MgSc2Pt2 [P4/mbm] by r2SCAN meta-GGA → E_form -1.09 eV atom⁻¹
Al7As5Sb2 [Imm2] by SevenNet-l3i5+D3(BJ) (machine-learned potential) → G_VRH 26.81 GPa, Hill-averaged Young's modulus 70.66 GPa, Poisson's ratio from the Hill-averaged bulk and shear moduli 0.318, theoretical Vickers hardness (Hv, empirical model) 4.048 GPa